{"formula": "Al₂GaO₆Sc", "sg": "R3", "xc": "PW91", "remark": "doubtful: it includes the strain energy of another functional's geometry", "heat of formation [eV atom⁻¹]": -2.83}
{"formula": "AlTaO4", "sg": "Pbcn", "xc": "DFT-PBE", "calculated lowest direct band-gap energy E_dir [eV]": 3.448}
{"formula": "ordered Sc₀.₅In₀.₅N", "sg": "P3m1", "case": "(112̄0)-oriented surface, slab thickness = 3.5 Å", "xc": "DFT-PBEsol", "⟨dNN⟩ [angstrom]": 2.017, "z_max − z_min of the slab's atomic positions [angstrom]": 2.085, "minimum interatomic distance [angstrom]": 1.992}
{"formula": "Sb₂Se₂SnTe₂", "sg": "R3m", "case": "As dopant on a Te site (site 2 of 2), 1 out of 8", "xc": "rev-vdW-DF2", "substitution energy E_sub [eV]": 0.40}
{"formula": "ordered InGa₀.₅Al₀.₅O₃", "sg": "P6̄m2", "case": "Cd dopant on an In site, 1 out of 6", "xc": "PET-OMat-S (machine-learned potential)", "substitution energy E_sub [eV]": 2.52}
{"formula": "NaScAg2AsP", "sg": "P321", "xc": "PET-MAD-S 1.6 (machine-learned potential)", "polycrystalline transverse sound velocity [km s⁻¹]": 2.468, "elastic Debye temperature θD [K]": 306.7}
{"formula": "aluminium nitride (AlN)", "case": "(101̄0)-oriented surface, slab thickness = 8.1 Å", "xc": "SCAN", "electron affinity [eV]": 2.86, "measured": "AlN (wurtzite, P63mc): electron affinity 1.9 eV (298 K)"}
{"formula": "wurtzite gallium(III) phosphide", "case": "(101̄0)-oriented surface, slab thickness = 10.1 Å", "xc": "HSE06@PBE", "IP [eV]": 5.69, "measured": "GaP (F-43m): ionisation energy 5.83 eV (photothreshold)"}